Simulation summary

We ran r2SCAN meta-GGA on Cr2MnGe (P21/m) and found that its ΔE$_{f}$ is -0.04 eV/atom.

We ran a fit to the RPA's screening (on r2SCAN's bands) on ilmenite-type AgSbO$_{3}$ and found that its inverse screening radius is 1.41 Å⁻¹.

When Li2TcI6 (P-31m) is calculated with r2SCAN meta-GGA, the largest atom-resolved magnetic moment is 2.21 Bohr magnetons, the magnetisation μ$_{0M}$ is 0.00 T and the energy advantage of parallel spin alignment over the best alternative arrangement is -30.6 meV per magnetic atom.

We ran r2SCAN meta-GGA on TiRu2 (Cmcm) and found that its ΔE$_{f}$ is -0.51 eV/atom.

We ran r2SCAN meta-GGA on monoclinic AlSi$_{3}$N$_{5}$ (Pm, #6) (spin polarisation off) and found that its volumetric mass density is 3.20 g cm⁻³ and its E$_{coh}$ per atom is 5.90 eV/atom.

When trigonal MgGeTeO$_{6}$ (P312, #149) is calculated with r2SCAN+U+rVV10, the ΔE$_{f}$ is -1.90 eV/atom.

When monoclinic Fe$_{7}$O$_{11}$ (C2/c, #15) is calculated with r2SCAN+U, the ΔE$_{f}$ is -1.60 eV/atom.

We ran DFT (PBEsol) on Sc6Ga2O (Fm-3m) and found that its bulk modulus B is 87 GPa.

When tetragonal Mg$_{2}$TeSe (P$\bar{4}$m2, #115) is calculated with r2SCAN+rVV10, the volumetric mass density is 3.59 g cm⁻³, the formation energy with respect to competing phases is 32 meV atom⁻¹ and the E$_{coh}$ per atom is 3.43 eV/atom.

We ran PBEsol+DMFT at 600 K with a fixed double counting, paramagnetic on Sr3Ti2VN6 (Pmmn) (double counting: fixed, bands: pbesol, kelvin: 600) and found that its band gap of the paramagnetic state from DMFT is 0.0 eV, its mass renormalisation factor within DMFT is 2.13, its linear specific-heat coefficient γ (DMFT, per f.u.) is 8.3 mJ/(mol K²), its maximum persistent local magnetic moment along one axis in the paramagnetic state (DMFT) is 0.52 Bohr magnetons and its maximum DMFT instantaneous local moment √⟨m_z²⟩ is 1.67 Bohr magnetons.

We ran r2SCAN meta-GGA on tetragonal TaMo$_{4}$C (P4/nmm, #129) and found that its volume per atom is 14.2 Å³ per atom.

When Pt2As (P63/mmc) is calculated with the learned potential PET-MAD, at its own relaxed structure and not DFT's, the equilibrium volume predicted by a machine-learned interatomic potential is 17.17 Å³ per atom, the ML-potential energy of formation for structures optimised with the same potential is -0.152 eV/atom and the ΔE$_{MLIP}$ vs. competing phases (all phases MLIP-relaxed) is 171 meV atom⁻¹.

We ran r2SCAN meta-GGA on hexagonal MnIn$_{2}$AlO$_{6}$ (P$\bar{6}$m2, #187) (remark: the magnetic order is undecided) and found that its largest atom-resolved magnetic moment is 3.08 Bohr magnetons and its magnetisation μ$_{0M}$ is 0.00 T.

We ran r2SCAN meta-GGA on hexagonal RuIrSn$_{6}$ (P6$_{3}$/mmc, #194) and found that its ΔE$_{f}$ is 0.03 eV/atom.

We ran r2SCAN+U on monoclinic LaTi$_{3}$O$_{6}$ (P2$_{1}$/c, #14) and found that its volumetric mass density is 5.19 g cm⁻³ and its formation energy with respect to competing phases is 21 meV atom⁻¹.

We ran r2SCAN meta-GGA on cubic MnCd (Pm$\bar{3}$m, #221) and found that its bulk modulus B is 78 GPa.

When tetragonal MgNb$_{2}$N$_{4}$ (I$\bar{4}$2d, #122) is calculated with r2SCAN meta-GGA, the volumetric mass density is 5.12 g cm⁻³, the formation energy with respect to competing phases is 66 meV atom⁻¹ and the E$_{coh}$ per atom is 5.94 eV/atom.

We ran r2SCAN meta-GGA on orthorhombic GeNbO (Cmcm, #63) and found that its volumetric mass density is 7.07 g cm⁻³, its formation energy with respect to competing phases is 389 meV atom⁻¹, its E$_{coh}$ per atom is 5.56 eV/atom and its density of states at the Fermi level is 0.35 per eV per atom.

When B7Se3 (C2/m) is calculated with r2SCAN+rVV10, the magnetization M is 0.00 μ_B/atom.

We ran r2SCAN+rVV10 on cubic Rb$_{2}$HfTaTe$_{6}$ (Fm$\bar{3}$m, #225) and found that its magnetization M is 0.00 μ_B/atom.

When tetragonal ZnGa$_{2}$S$_{4}$ (P$\bar{4}$2m, #111) is calculated with r2SCAN meta-GGA, the ΔE$_{f}$ is -0.88 eV/atom.

When Pt5Ge (C2/m) is calculated with r2SCAN meta-GGA, the bulk modulus B is 237 GPa.

We ran r2SCAN+rVV10 on triclinic ZnAlPO (P1, #1) and found that its volume per atom is 15.7 Å³ per atom.

When tetragonal Co$_{2}$TiGa (I4/mmm, #139) is calculated with r2SCAN meta-GGA, the volumetric mass density is 7.95 g cm⁻³, the formation energy with respect to competing phases is -77 meV atom⁻¹, the E$_{coh}$ per atom is 4.75 eV/atom and the density of states at the Fermi level is 0.26 per eV per atom.